Simulation summary

A neutral missing F atom (V<sub>F</sub>) (site 1 of 3) in a sheet of In<sub>3</sub>SeF<sub>7</sub> (33 atoms per supercell) was studied in DFT-HSE06 (remark: doubtful), where its total spin magnetic moment of the cell equals 1 μ_B.

A (100) film of YPd2Si2 (about 8 Å thick, with Pt for the outermost Pd) was studied in DFT-r2SCAN, where its density of states N(E) averaged over approximately E<sub>F</sub> ± 0.2 eV equals 0.436 states/eV per atom.

A two-dimensional (2D) nanosheet of SbSeCl [P2<sub>1</sub>/m] (1-layer slab) was studied in r2SCAN+D3(BJ) (remark: doubtful: it relaxed to a cell whose proportions differ from the given one's by over 8%), where its valence band maximum below the vacuum level equals 6.75 eV.

Within DFT-HSE06, the (010) surface plane of Nb<sub>2</sub>Hf<sub>2</sub>CN<sub>2</sub> [Imm2] (11.1 Å thin film) is found to have an electron work function of 3.13 eV.

BiAgCa<sub>2</sub>S<sub>4</sub> [P2/m] was studied in DFT-HSE06, where its average volume per atom equals 22.9 Å³ per atom.

Within WC, a neutral missing Ga atom (V<sub>Ga</sub>) (2-fold site) in Ga<sub>3</sub>Cr [P4<sub>2</sub>/mnm] (32 atoms per supercell) (remark: doubtful: the moment doesn't fit the electron count, so bands are partly filled on this k-mesh) is found to have a total spin magnetic moment of the cell of 1.147 μ_B and a largest atomic spin magnetic moment of 0.490 μ_B.

The (100) surface plane of CuLi<sub>4</sub>NCl<sub>2</sub> [Immm] (7.2 Å thin film) was studied in r2SCAN+D3(BJ), where its CBM depth below vacuum equals 2.67 eV.

The (001) surface of La3Au2Si4 [C2/m] (8.3 Å film) was studied in DFT (LDA), where its density of states N(E) averaged over approximately E<sub>F</sub> ± 0.2 eV equals 0.677 states/eV per atom.